Formula, Symmetry, System, Method, Remark, Result
amorphous In-Zn oxide (In:Zn = 1:3), -, "O atom (neighbours Zn at 1.86 Å (which has 4 O), Zn at 1.91 Å (4 O), Zn at 1.98 Å (4 O); 3.08 Å from the defect) at an O vacancy holding one H (charge +1; as H on metal; the missing O was bonded to 1 In and 3 Zn; nearest metals Zn at 1.9 Å, In at 2.1 Å, Zn at 2.3 Å, Zn at 2.8 Å and Zn at 3.2 Å)", HSE06 on r²SCAN geometries, such values missed their lab check; a learned potential made the glass, ¹⁷O quadrupolar coupling constant C_Q -4.15 MHz; asymmetry parameter η of the electric field gradient tensor 0.80
Br + Pt system (two neutral atoms in free space), -, "most stable electronic state found, E = 0 for the dissociated atoms", scalar-relativistic PBE0, "not checked against measurements; lacks spin-orbit coupling, which matters here", interatomic potential at 1.8 Å 1.061 eV; interatomic potential at 2 Å -2.148 eV; interatomic potential at 2.2 Å -3.020 eV
pristine W(110) surface, -, "reaction TiCl4 → TiCl3* + Cl* (dissociative adsorption), A = 1.13 nm² per surface cell", r²SCAN+rVV10, not checked against measurements; other bonds change too, "energy of reaction, from isolated reactants to product -4.01 eV"
"HfO₂(1̄11) (monoclinic, clean surface)", -, "F atom (bonded to Hf of the surface) of reacted ClF3 (split into ClF (on O) and 2 × F (on Hf)), coverage 0.76 × 10¹⁴ cm⁻²", r²SCAN ΔSCF on r²SCAN+rVV10 geometries, "its lab check passed, but had no case like this; other products may be lower", F 1s XPS binding energy referred to the vacuum level of the surface before adsorption and calibrated to a single measured peak 689.78 eV
β-gallium sesquioxide, -, "Ag_{Ga} center, ground-state configuration in each charge state", r2SCAN, the supercell may bias an open shell's anisotropy; not checked against measurements, "slope of defect formation energy vs. (001) biaxial tensile strain, charge state -1, Fermi level at VBM -183 meV/%; formation energy strain slope, uniaxial tension ∥ [100], q = -1, E_F − E_VBM = 0 -18 meV/%"
non-crystalline InGaZnO₄ formed by cooling at 3 kelvin per picosecond, -, "O atom (bonded to 2 In and 2 Ga; 3.08 Å from the defect) at an O vacancy (charge 0; the missing O was bonded to 3 In; nearest metals In at 1.9 Å, In at 2.0 Å, In at 2.1 Å, Zn at 2.9 Å and Ga at 3.4 Å)", r2SCAN, not checked against measurements; a learned potential made the glass; with the core hole its sign may differ, "initial-state chemical shift of the O 1s binding energy from its mean in the defect-free film 0.52 eV; O 1s binding energy shift in the initial-state approximation, relative to the same atom without the defect 0.03 eV"
polar orthorhombic (Pca21) ZrO₂ with Sr on 3.12% of the cation sites and compensating vacancies on 1.56% of the O sites, -, "(001) film, 0% biaxial strain, Zr₃₁SrO₆₃ SQS cell, homogeneous polarization switching via the tetragonal phase", PBEsol, the same calculation in r2SCAN+rVV10 missed its lab check; real films switch at far lower fields, "theoretical intrinsic coercivity from the steepest slope of the polarization-reversal path, forward 8.2 MV/cm; ideal coercive field from the steepest point of the switching energy profile, backward 4.7 MV/cm"
cubic calcium difluoride (CaF₂), Fm3̄m, Taᵢ center, G0W0@r²SCAN + r²SCAN relaxation energies, "a lower state may be missing; spin-orbit coupling matters here, and is left out; less sure for a partly filled d or f shell; an unsure finite-size correction; the host's gap may be too narrow; not converged with the cell's size; not checked against measurements", trap level E_t − E_v (+2/+1) 8.34 eV
the reaction NH3* + I* → NH2* + HI* on Si-terminated CoSi2(111), -, -, harmonic transition-state theory on RPBE//rev-vdW-DF2, -, "200 °C forward rate constant per site at unit coverages, log10(k/s⁻¹) -1.0; 300 °C forward rate constant per site at unit coverages, log10(k/s⁻¹) 1.3; 400 °C forward rate constant per site at unit coverages, log10(k/s⁻¹) 3.0; log10(k_rev/s⁻¹) at 300 °C, per site at unit coverages 9.6"
SbMe3 adsorbed on bare Cu(111), -, "molecular adsorption, coverage 1.14 nm⁻²", r²SCAN+rVV10, -, surface preparation energy (distortion to the adsorption geometry) 0.01 eV; deformation energy of the adsorbate 0.05 eV; interaction energy between the deformed adsorbate and the deformed surface -1.60 eV; E_c^nl contribution to E_ads -0.50 eV
surface reaction Ru(CF₃C(O)CC(CF₃)O)_ads → Ru_ads + CF₃C(O)CC(CF₃)O_ads on Ru(0001), -, -, rev-vdW-DF2, this method puts whole depositions too far uphill, Δ_rE for separately adsorbed species 0.10 eV
cubic boron monophosphide (BP), F4̄3m, "coherent twin boundary with (111) as the twin plane, rotation twin", LDA on r²SCAN geometries, not checked against measurements, planar fault energy -0.6 mJ/m²